Simulation summary

[HSE06] diamond-cubic Ge (space group Fd-3m), Fe on Ge's site, at the measured lattice, charge -2, spin 2, about D2d symmetry, nucleus: Ge with 1 Fe at 2.40 Å and 3 Ge at 2.44 to 2.45 Å, 2.4 Å from the atom with the most spin, mean of 4 alike (remark: the isotropic part lacks core polarization): ⁷³Ge Fermi contact hyperfine interaction = -1.53 MHz, ⁷³Ge dipolar hyperfine constant T (A∥ = a_iso + 2T) = 0.17 MHz
[r2SCAN on HSE06 geometries] hexagonal GeO2, Al substituting for Ge neighboring N substituting for O, charge 0, spin 1, about C1 symmetry, nucleus: Ge with 3 O at 1.73 Å and 1 N at 1.88 Å, 1.88 Å from the atom with the most spin (remark: the isotropic part lacks core polarization): ⁷³Ge Fermi contact hyperfine interaction = 15.3 MHz, ⁷³Ge dipolar hyperfine constant T (A∥ = a_iso + 2T) = 0.61 MHz
[DD-PBE0 on HSE06 geometries] monoclinic ZrO2 (space group P21/c, No. 14), Ga substituting for Zr neighboring Ge substituting for Zr, charge 0, spin 1/2, about C1 symmetry, nucleus: Ge with 6 O at 1.87 to 2.00 Å, part of the defect, 1.88 Å from the atom with the most spin (remark: a lower, rearranged state exists; the isotropic part lacks core polarization): ⁷³Ge Fermi contact hyperfine interaction = 10.7 MHz, ⁷³Ge dipolar hyperfine constant T (A∥ = a_iso + 2T) = 0.24 MHz